Simulation summary

r²SCAN gives CuGaSi2O6 (space group C2/c, #15) a net magnetic moment μ of 0.00 μ_B/atom.
r²SCAN gives AcBO3 (space group P2_1/m, #11) a net magnetic moment μ of 0.00 μ_B/atom.
r²SCAN gives HfMn6Sn6 (space group P6/mmm, #191) a net magnetic moment μ of 0.00 μ_B/atom.
HSEsol gives Pb31TeSe32 (space group Cm, #8) a net magnetic moment μ of 0.00 μ_B/atom.
HSE06 predicts that Ba2AcAlO5 (space group I4/mcm) has a net magnetic moment μ of 0.00 μ_B/atom.
r²SCAN+rVV10 gives Y2NF3 (space group I-42d, #122) a net magnetic moment μ of 0.00 μ_B/atom.
r²SCAN+U gives monoclinic MgWO4 a net magnetic moment μ of 0.00 μ_B/atom.
r²SCAN predicts that RuB2 (space group C2/m, #12) has a net magnetic moment μ of 0.00 μ_B/atom.
r²SCAN gives Na6O(CO3)2 (space group R-3) a net magnetic moment μ of 0.00 μ_B/atom.
r²SCAN gives HfSnN2 (space group P21/m) a net magnetic moment μ of 0.00 μ_B/atom.
HSEsol gives Mg14Cd7Zn14GeSe34 (space group Cm, #8) a net magnetic moment μ of 0.00 μ_B/atom.
r²SCAN+U gives 2H-CuScO2 (space group P63/mmc) a net magnetic moment μ of 0.00 μ_B/atom.
r²SCAN gives NaBa12Ag6 (space group Im-3, #204) (remark: the magnetic order is undecided) a net magnetic moment μ of 0.04 μ_B/atom.
r²SCAN gives Ba3CaMgSi2N6 (space group Cc, #9) a net magnetic moment μ of 0.00 μ_B/atom.
r²SCAN predicts that Rb2TeCl2F4 (space group P-1) has a net magnetic moment μ of 0.00 μ_B/atom.
r²SCAN+rVV10 gives inverse perovskite Ba3GeO (space group Pnma, #62) a net magnetic moment μ of 0.00 μ_B/atom.